Calculated properties

Crystal	Symmetry	System	expt.	Theory	Result
BiSn2Pd9	P4/mmm	-	-	DFT-r2SCAN	lattice parameter a 4.039 Å; lattice parameter c 12.07 Å
AlGa2Sr	Pnma	Sn substituting for Al (Sn_Al), on 1 of 8 sublattice sites	-	DFT-r2SCAN	lattice parameter a 7.585 Å; length of lattice vector b 4.225 Å; lattice parameter c 11.52 Å; average distance from the dopant site to its 5 nearest neighbors 2.792 Å; per-atom volume change ΔV/V0 1.114 %
Hf2TiSe6	P-31m	-	-	HSE06+D3	lattice parameter a 6.359 Å; lattice parameter c 6.281 Å; ρ 6.633 g/cm^3; average distance from each atom to its closest neighbor 2.585 Å; mean bond length at the Hf site for 6-fold coordination 2.648 Å
rhombohedral bismuth selenide	-	Sr substituting for Bi (Sr_Bi), on 1 of 14 sublattice sites	-	r²SCAN+D3(BJ)	lattice parameter a 4.153 Å; lattice parameter c 29.25 Å; average distance from the dopant site to its 6 nearest neighbors 3.068 Å; per-atom volume change ΔV/V0 0.026 %
Ni7Pt2FeMn2	Cmmm	-	-	DFT-r2SCAN	lattice parameter a 5.154 Å; length of lattice vector b 15.50 Å; lattice parameter c 3.611 Å
Ru7B3	P6_3mc	P substituting for B (P_B), x_P = 8.33%	-	DFT-r2SCAN	lattice parameter a 7.505 Å; lattice parameter c 4.730 Å; average distance from the dopant site to its 6 nearest neighbors 2.266 Å; per-atom volume change ΔV/V0 1.495 %
MnAg2I4	P-42m	-	-	r²SCAN+D3(BJ)	lattice parameter a 6.510 Å; lattice parameter c 5.968 Å
Pd3NiS4	P42/m	-	-	DFT-r2SCAN	lattice parameter a 6.396 Å; lattice parameter c 6.543 Å; ρ 6.281 g/cm^3; average distance from each atom to its closest neighbor 2.248 Å; mean bond length at the Ni site for 4-fold coordination 2.190 Å
Pb4S3Te	Pm	-	-	r²SCAN+rVV10	lattice parameter a 6.206 Å; length of lattice vector b 4.286 Å; lattice parameter c 8.632 Å
VNb4N5	P-6m2	H substituting for N (H_N) (site 2 of 3), on 1 of 20 sublattice sites	-	DFT-r2SCAN	lattice parameter a 2.910 Å; lattice parameter c 14.23 Å; average distance from the dopant site to its 6 nearest neighbors 2.247 Å; per-atom volume change ΔV/V0 0.092 %
Cd4Pt2Ba	P4_2/mnm	Mg substituting for Cd (Mg_Cd), on 1 of 16 sublattice sites	-	DFT-r2SCAN	lattice parameter a 8.426 Å; lattice parameter c 4.458 Å; average distance from the dopant site to its 9 nearest neighbors 2.968 Å; per-atom volume change ΔV/V0 -0.276 %
AlIn2AsSb2	P3m1	-	-	DFT-PBEsol	lattice parameter a 4.420 Å; lattice parameter c 21.66 Å
MgYIn	P-62m	-	-	DFT-r2SCAN	lattice parameter a 7.522 Å; lattice parameter c 4.667 Å
Zr3RhNiAuZn3	P3	-	-	DFT-r2SCAN	lattice parameter a 7.150 Å; lattice parameter c 3.410 Å
Hf2ZrNi4As4	I-42m	-	-	DFT-HSE06	lattice parameter a 5.756 Å; lattice parameter c 11.38 Å; ρ 8.655 g/cm^3; average distance from each atom to its closest neighbor 2.457 Å; mean bond length at the Ni site for 7-fold coordination 2.487 Å
titanium nitride	Pm-3m	-	TiN (Fm-3m): density 5.43 g/cm³ (theoretical (fully dense) value)	DFT-r2SCAN	lattice parameter a 4.116 Å; ρ 4.421 g/cm^3; average distance from each atom to its closest neighbor 2.058 Å; mean bond length at the Ti site for 4-fold coordination 2.058 Å
Ti4GeN3	P6_3/mmc	In substituting for Ge (In_Ge), x_In = 16.7%	-	DFT-r2SCAN	lattice parameter a 3.008 Å; lattice parameter c 22.91 Å; average distance from the dopant site to its 12 nearest neighbors 2.917 Å; per-atom volume change ΔV/V0 1.139 %
SnCdNa2Cl6	R3	Se substituting for Cl (Se_Cl) (site 1 of 2), on 1 of 24 sublattice sites	-	DFT-HSE06	lattice parameter a 6.999 Å; lattice parameter c 18.84 Å; average distance from the dopant site to its 4 nearest neighbors 2.750 Å; per-atom volume change ΔV/V0 0.144 %
Al5AuPtLa	Imm2	Lu substituting for La (Lu_La), on 1 of 4 sublattice sites	-	DFT-r2SCAN	lattice parameter a 4.110 Å; length of lattice vector b 7.356 Å; lattice parameter c 9.862 Å; average distance from the dopant site to its 18 nearest neighbors 3.450 Å; per-atom volume change ΔV/V0 -1.465 %
Hg2Cd2S3Se	Pm	Cl substituting for Se (Cl_Se), on 1 of 4 sublattice sites	-	DFT-r2SCAN	lattice parameter a 6.005 Å; length of lattice vector b 4.228 Å; lattice parameter c 8.463 Å; average distance from the dopant site to its 4 nearest neighbors 2.903 Å; per-atom volume change ΔV/V0 1.254 %
SnCdNa2Te4	I-4	Bi substituting for Sn (Bi_Sn), on 1 of 4 sublattice sites	-	DFT-r2SCAN	lattice parameter a 7.259 Å; lattice parameter c 11.79 Å; average distance from the dopant site to its 4 nearest neighbors 2.939 Å; per-atom volume change ΔV/V0 1.258 %
Zn7HgS7Te	Pm	In substituting for Zn (In_Zn) (site 7 of 7), on 1 of 14 sublattice sites	-	DFT-r2SCAN	lattice parameter a 6.883 Å; length of lattice vector b 3.920 Å; lattice parameter c 12.98 Å; average distance from the dopant site to its 4 nearest neighbors 2.606 Å; per-atom volume change ΔV/V0 2.408 %
cristobalite-type germanium dioxide	P4_12_12	-	a = 4.99, c = 7.06 Å (α-cristobalite type); GeO2 (amorphous, vitreous): density 3.637 g/cm³ (298 K)	DFT-HSE06	lattice parameter a 5.093 Å; lattice parameter c 7.225 Å; ρ 3.708 g/cm^3; average distance from each atom to its closest neighbor 1.738 Å; minimum distance between any two atoms 1.738 Å
Al7GaP4As4	Cm	Pb substituting for Al (Pb_Al) (site 3 of 7), x_Pb = 7.14%	-	DFT-r2SCAN	lattice parameter a 17.35 Å; length of lattice vector b 3.985 Å; lattice parameter c 13.18 Å; average distance from the dopant site to its 4 nearest neighbors 2.704 Å; per-atom volume change ΔV/V0 2.651 %